DFT results

crystal  symmetry  case  method  remark  formation energy [eV atom⁻¹]
ordered Sn₀.₅Ge₀.₅Se₀.₅Te₀.₂₅S₀.₂₅  Pm, No. 6  2 + 2 superlattice  r2SCAN+rVV10  -  -0.3
Sc2TaNbAuAg  Cm  2 + 2 superlattice  r2SCAN  doubtful: it includes the strain energy of another functional's geometry  -0.1
Mg₃SSe₂  I4̄m2, No. 119  -  TPSS  doubtful: it includes the strain energy of another functional's geometry  -1.4
Ta₂WCo intermetallic  Fm3̄m, No. 225  -  PBE  -  -0.1
Ni2AgCuSn4  P2/m  -  PW91  doubtful: it includes the strain energy of another functional's geometry  -0.1
CoNi₂Cu intermetallic  P3m1, No. 156  -  PBE  doubtful: it includes the strain energy of another functional's geometry  0.1
Mg2LiAu  R-3m  2 + 2 superlattice  PBEsol  -  -0.4
InGa₂PSb₂  P3m1, No. 156  -  PBE+D3  -  -0.2
ordered Li₃OBr₀.₅Cl₀.₅  P4/mmm, No. 123  1 + 1 superlattice  PBEsol  -  -1.8
FeCo₂CSn  P4/mmm, No. 123  -  LDA  doubtful  -0.1
TaSSe  -  nanosheet  MACE-MPA-0 (machine-learned potential)  doubtful: it includes the strain energy of another functional's geometry  -1.0
thorium nitride bromide  P4/nmm, No. 129  -  PBEsol  doubtful: it relaxed to a cell whose proportions differ from the given one's by over 8%  -2.1
Al₃Ga₃P₂As₂Sb₂  Pm, No. 6  1 + 1 superlattice  PBE  doubtful: it includes the strain energy of another functional's geometry  -0.3
ordered Al₀.₅In₀.₅N  R3̄m, No. 166  -  PBE  -  -0.3
ordered MnAs₀.₅P₀.₅  Pmc2₁, No. 26  3 + 3 superlattice  PBEsol  -  -0.5
Li₄Cu₂GeSb  P4̄m2, No. 115  1 + 1 superlattice  MACE-MPA-0 (machine-learned potential)  -  -0.4